At the r2SCAN meta-GGA level, Ti2TaAl3 in Cmmm shows a ρ of 6.127 g/cc, a mean nearest-neighbour distance of 2.809 Å, a lattice parameter a of 3.989 Å, a cell length b of 11.93 Å, a unit-cell parameter c of 4.074 Å and a Ta-site bond length averaged over the 12 nearest neighbours of 2.838 Å. At the r2SCAN meta-GGA level, Ta2RhAu3 in Pm shows a mean density of states in a window of roughly ±0.4 eV centred on E_F of 0.636 states/eV per atom, an ω_max(Γ) of the simulation cell of 186.1 cm⁻¹ and an enthalpy of mixing ΔH_mix from the Cmcm end members TaRh2 and TaAu2 of 30.73 meV atom⁻¹. According to HISS+SOC, BeZnBr4 in I222 has a calculated energy band gap of 5.78 eV. At the DFT-LDA level, NbWSe2Te2 in P-6m2 shows a mean density of states in a window of roughly ±0.2 eV centred on E_F of 0.748 states/eV per atom. According to r2SCAN meta-GGA, cubic AlAs (-1.5% biaxial strain in the (001) plane) has an energy relative to the unstrained structure of 3.998 meV atom⁻¹ and a mean biaxial stress (tension positive) of -1.894 GPa. According to SevenNet-l3i5 (machine-learned potential), FeRh3Al2 in P4/mmm (+3% uniaxial strain along [100], other dimensions held) has an energy relative to the unstrained structure of 7.093 meV atom⁻¹ and an axial stress under uniaxial loading (tensile positive) of 5.507 GPa. According to SevenNet-l3i5 (machine-learned potential), LaScCN2O2 in P3m1 has a bulk elastic modulus of 115 GPa. At the HSE06 hybrid DFT level, MgB2GeN4 in I-42m (-2.4% uniaxial strain along [100]) shows a calculated energy band gap of 4.27 eV. At the DFT (PBEsol) level, MgZnCd2TeSe3 in Cm (remark: doubtful) shows a one-third of the trace of the high-frequency dielectric tensor of 7.301 and a mean long-wavelength refractive index of 2.702. According to DFT (PBEsol), Rh3NiGa2 in P-3m1 (remark: doubtful: two programs disagree under PBEsol) has a net spin moment of 0.15 μ_B/atom. According to HSE06 hybrid DFT, LaY5Sc2O12 in P1 has a mean La–neighbor distance (6 nearest neighbors) of 2.394 Å. At the r2SCAN meta-GGA level, WSi in P4/nmm (+2% uniaxial strain along [100], other dimensions held) shows a mean nearest-neighbour distance of 2.585 Å, a distance from silicon to the closest atom in its first coordination shell of 2.585 Å and a distance from silicon to the furthest atom in its first coordination sphere of 3.231 Å. According to PET-MAD-S 1.6 (machine-learned potential), Ga4P3As in P3m1 (-1% biaxial strain in the (11-20) plane) has an energy relative to the unstrained structure of 2.147 meV atom⁻¹ and a mean biaxial stress (tension positive) of -1.681 GPa. At the HSE06 hybrid DFT level, Si4C3Ge in P-43m (at 16 GPa) shows a mean density of states in a window of roughly ±0.2 eV centred on E_F of 0.079 states/eV per atom. According to WC, BaLiCu2 in R3m has an E_form of 0.03 eV atom⁻¹. According to DFT (PBEsol), In7P4Sb3 in R3m (remark: without LO-TO splitting) has a highest-frequency Γ mode without LO–TO splitting of 310 cm⁻¹.